Calculated properties

At the r²SCAN+rVV10 shifted to the HSE06 gap level, Bi2BrS4Sb (#12) shows a refractive index n (λ → ∞) of 3.74, a high-frequency relative permittivity of 14.0, a n(589 nm) of 4.16, a long-wavelength birefringence of 0.275, a birefringence at a wavelength of 589 nm of 0.615 and a direct optical absorption onset E_onset at 1 μm⁻¹ of 1.18 eV.

According to DFT-r2SCAN, intermetallic ThTiPt4Al2 (#166) has a free-carrier plasma energy without interband screening of 2.32 eV, a smallest eigenvalue of the unscreened plasma frequency tensor of 1.58 eV, a lowest-energy plasmon of 14.17 eV, a plasmonic quality factor −ε_1/ε_2 at 633 nm of 0.07, a solar absorptance of an opaque sample of 41 % and a T_lum (film thickness 10 nm) of 23 %.

According to r²SCAN+U+rVV10, Cs3HgMn2Br9 (R3m) has a per-atom electron population of the occupied Cs(5p) states of 6.0, a mean energy of the filled cesium 5p states measured from the valence band edge of -7.14 eV, a per-atom electron population of the occupied Hg(5d) states of 10, a mean energy of the filled mercury 5d states measured from the valence band edge of -6.06 eV, a per-atom electron population of the occupied Mn(3d) states of 5.2 and a mean energy of the filled manganese 3d states measured from the valence band edge of -3.29 eV.

At the DFT-r2SCAN level, barium copper sulfide (BaCu2S2) (#62) shows a per-atom electron population of the occupied Ba(5p) states of 6.0, a mean energy of the filled barium 5p states measured from the valence band edge of -13.26 eV, a per-atom electron population of the occupied Cu(3d) states of 9.8, a mean energy of the filled copper 3d states measured from the valence band edge of -2.26 eV, a per-atom electron population of the occupied S(3p) states of 5.2 and a mean energy of the filled sulfur 3p states measured from the valence band edge of -3.91 eV.

At the DFT-r2SCAN level, intermetallic Ba2PdAu (#123) shows a 5d-projected local density of states at the Fermi level per eV per barium atom of 0.69, a 4d-projected local density of states at the Fermi level per eV per palladium atom of 0.095 and a 5d-projected local density of states at the Fermi level per eV per gold atom of 0.027.

At the DFT-r2SCAN level, intermetallic LaYRhPd (#216) shows a reflectivity for light of wavelength 450 nm of 45 %, a reflectivity for light of wavelength 550 nm of 51 %, a reflectivity for light of wavelength 633 nm of 52 % and a reflectivity for light of wavelength 650 nm of 51 %.

At the r²SCAN+rVV10 level, C6H8FeN8O2S2 (#15) shows a modulus of rigidity (G) of 9.3 GPa, a Young's modulus (Y) of 24.5 GPa, a ν of 0.32, a density ρ of 1.90 g/cm³, a bulk modulus of 21.7 GPa and a universal elastic anisotropy (A_U) of 2.0.

According to DFT-r2SCAN, lanthanum iridium germanide (La3IrGe3) (#12) has an average QTAIM atomic volume of La of 24.1 Å³, an average QTAIM atomic volume of Ir of 25.6 Å³ and an average QTAIM atomic volume of Ge of 25.1 Å³.